First-principles data

Hf2 N3 Nb1 (Cmcm); PBEsol; a: 4.458 Å; cell length b: 13.37 Å; c-axis lattice parameter: 4.453 Å; crystallographic density D_x: 12.31 g/cm3; nearest-neighbor distance averaged over all atoms: 2.205 Å; shortest interatomic contact: 2.181 Å